Simulation summary

Compound; System; Functional; Remark; Formation energy E_f of the defect with charge 0 for a Fermi level at the top of the valence band [eV]; Formation energy E_f of the defect with charge -1 for a Fermi level at the top of the valence band [eV]
orthorhombic CsAgCl2; sulfur dopant on a chlorine site, site 4c at 0 0.72 0.25, in the growth that favours it most; r2SCAN+rVV10 with HSE06 band edges; further charges may be stable; 0.68; 2.26